Simulation summary

one Mo atom on free-standing monolayer 1H-MoSe2 with a vacancy of one Mo and three of its Se neighbours (cut from the upper face), at the site where it settles coming from above, 77 atoms per repeat unit of the sheet
functional: r²SCAN+rVV10
highest filled level relative to the vacuum (on the atom's side): -5.38 eV
lowest empty level relative to the vacuum (on the atom's side): -4.76 eV

O loss from CrOF3⁺ to give CrF3⁺ in the gas phase
functional: ωB97M-V//ωB97X-D3(BJ)
remark: not checked against measurements; unsure, as CCSD(T) disagrees; the double hybrid and the other functionals disagree
dissociation energy at 0 K: 3.29 eV

clean Si(001)-2x1 surface whose first and second atomic layers are Ge, neutral In atom on Si's site, slab model with a 2.36 nm² lateral cell
functional: rev-vdW-DF2//r²SCAN+rVV10
remark: r2SCAN+rVV10 missed its lab check; includes a rearrangement of the surface
segregation energy from the ninth atomic layer to the third atomic layer (under a dimer row) (negative if favourable): -0.79 eV
segregation energy from the ninth atomic layer to the fourth atomic layer (under a dimer row) (negative if favourable): -0.29 eV

w-AlN:In with In at 16.7% of cation sites, (0001) film with εxx = εyy = -2% in the film plane, one Al40In8N48 SQS supercell, all dipoles reversed together via the layered hexagonal structure
functional: r²SCAN+rVV10
remark: not checked against measurements
switching barrier: 663.6 meV per formula unit
energy of the reversed state relative to the start, with the dopants left in place: 0.4 meV per formula unit
spontaneous polarization (half the charge switched along c): 139.9 μC/cm²

amorphous Al2O3 with a surface fluorine density of 7.2 nm⁻², F atom (bonded to Si, and to Al of the surface; F-Si 1.81 Å, F-surface Al 1.76 Å; one of 2 alike) of intact adsorbed SiF4, areal coverage of 0.90 per square nanometer
functional: PBEsol ΔSCF on r²SCAN+rVV10 geometries
remark: its lab check passed, but had no case like this; one small patch, and a learned potential made the glass; the surface is metastable, as it has a lower form; at best metastable, as a reacted form is lower; a bond of the surface opens
core-level F 1s binding energy (from the vacuum level of the adsorbate-free surface, calibrated to one measured line): 693.97 eV

Br/Ge(100)-(2×1) with Br-Ge-Ge-Br dimers, etch step (*Ge)2GeBr2 → the surface without it + GeBr2(g) (GeBr2 leaving; once the site has reacted with 1 Br2), simulation box with 1.28 nm² in-plane area
functional: HSE06-D3(BJ)//r²SCAN+rVV10
remark: r2SCAN+rVV10 missed its lab check on desorption; includes the strain of a crowded layer
reaction energy (to the separated products): 0.83 eV

gas-phase reaction InH2(NMe2) → InH3 + MeN=CH2
functional: CCSD(T)//PBE0-D3(BJ)
remark: not checked against measurements
reaction enthalpy at 298 K: 113.4 kJ/mol

aqueous cleavage of the Si-N bond of Si(NH2)3-N(SiH3)2 (a cluster model of silicon nitride) by HO2⁻ (keeping its O-O bond), 3 additional explicit water molecules, 1 M etchant, associative mechanism
functional: B3LYP-D4/C-PCM
remark: this method missed its lab check; ωB97M-V's Si-N barriers are far below those from measured etch rates
Gibbs energy rise at 25 °C (between the two points that set ωB97M-V's barrier): 81.8 kJ/mol

gaseous InHF2
functional: RPBE//r²SCAN+rVV10
remark: only r2SCAN+rVV10 has a lab check's verdict
dimerisation energy (per dimer, negative if bound): -1.51 eV

amorphous multicomponent oxide with In, Ga and Zn cations in a mole ratio of 5:1:6, O atom (bonded to 2 In and 2 Zn; to 1 In and 2 Zn without the defect; 2.97 Å from the defect) at an O vacancy holding two H (charge +2; as one H on metal and a hydroxyl; the missing O was bonded to 2 In and 1 Ga; nearest metals Ga at 1.7 Å, In at 2.1 Å, Zn at 3.2 Å, In at 3.3 Å and Zn at 3.4 Å)
functional: LAK on r²SCAN geometries
remark: such values missed their lab check; a learned potential made the glass
quadrupole coupling C_Q of ¹⁷O: -3.43 MHz

Ni3Si (Pm-3m), O trapped at a vacancy of Si, O next to 4 Ni, including the vacancy's formation, O taken from H2O with release of H2, removed Si referred to the pure element
functional: RPBE on rescaled r²SCAN geometries
remark: not checked against measurements
solution energy (without zero-point energy): 5.73 eV
solution energy (with zero-point energy from r2SCAN): 5.50 eV

B1 magnesia, interstitial Zn, most stable configuration on the diffusion path
functional: GGA-PBEsol
remark: not checked against measurements
isotropic principal value of the elastic dipole (positive if it expands the crystal) (charge +2, Fermi level at the valence band top): 24.3 eV

transition state of the gas-phase reaction Ru(EtCp)2 + SiH(NH2)3 → RuH(EtCp) + Si(NH2)3(cyclo[C(CH2CH3)CHCHCHCH]), singlet path; second reactant: a molecular model of a hydride on nitride; surface modeled: silicon nitride
functional: ωB97X-D3(BJ)
remark: another of the model's groups binds in the highest saddle, which may lie too low
magnitude of the imaginary frequency: 232 cm-1
Ru-Si distance (additional bond between the two reactants): 2.54 Å
Ru-Si Mayer bond order (additional bond between the two reactants): 0.34
Ru-N distance (additional bond between the two reactants): 2.15 Å
Ru-N Mayer bond order (additional bond between the two reactants): 0.43
total Hirshfeld charge on the first reactant's atoms: 0.00 e

α-cristobalite SiO2(101) with 4.9 single silanols per nm², etch step (*O)3Si(OH) + FNO(g) → (*O)3SiF + OH(NO)(g) (FNO replacing OH), 1.63 nm² cell
functional: HSE06-D3(BJ)//r²SCAN+rVV10
remark: not checked against measurements
adsorption energy before reaction (negative if bound): -0.39 eV
reaction energy (from the separated reactants to the separated products): -0.51 eV
reaction energy (from the separated reactants to the separated products, at the best site found): -0.60 eV
reaction energy (from the separated reactants to the adsorbed products, before desorption): -0.91 eV
desorption energy of the gaseous product: 0.40 eV

one Bi atom on free-standing nanoporous graphene with a F-terminated one-ring pore (6 C atoms removed, 6 rim atoms each bonded to one F)
functional: rev-vdW-DF2 on r²SCAN+rVV10 geometries
remark: the same calculation in r2SCAN+rVV10 missed its lab check; the highest hop lies on one face, not in the crossing
energy relative to the free atom (at the transition state for passing through): 1.05 eV
energy relative to an adatom on the pristine sheet (at the transition state for passing through): 1.24 eV

bare Ru(0001), reaction TaCl5 → TaCl4* + Cl* at a full inhibitor layer of aniline (bound by aniline → C6H6N* + ½ H2; 1.9 per nm²), 1.57 nm² cell, gas at 10 Pa
functional: transition-state theory on optB88-vdW//r²SCAN+rVV10
remark: not checked against measurements; a higher saddle may lie on the way; the inhibitors move aside, over an unknown barrier; with estimated vibrations
Arrhenius activation energy of the reaction from the adsorbed state (400 °C): 0.17 eV
log10 of the rate constant of the reaction from the adsorbed state in s⁻¹ (400 °C): 12.0
log10 of the reverse rate constant in s⁻¹ (400 °C): 9.1
log10 of the forward rate per site in s⁻¹, ignoring the reverse reaction (400 °C): 4.0